amorphous InGaZnO<sub>4</sub> with a low mass density of 5.24 g cm⁻³, hydroxyl's O at interstitial H (charge +1) by LAK on r2SCAN geometries (remark: such values missed their lab check; a learned potential made the glass; some sites aren't minima in HSE06; some sites include a lasting rearrangement of the glass) -> ¹⁷O NMR quadrupolar coupling magnitude abs(C_Q), averaged over 31 sites 6.40 MHz, smallest magnitude of C_Q = e²qQ/h for ¹⁷O among 31 sites 5.25 MHz, maximum absolute nuclear quadrupole coupling constant C_Q of oxygen-17 among 31 sites 7.34 MHz, standard deviation (1σ) of the magnitude of the ¹⁷O quadrupolar coupling constant C_Q over 31 sites 0.57 MHz, 5-site mean of the magnitude of C_Q = eQV_zz/h for O-17 bound to 1 Ga and 1 Zn 6.76 MHz, size of the quadrupole coupling C_Q of ¹⁷O (mean over the 4 sites where it's bonded to 2 In) 6.61 MHz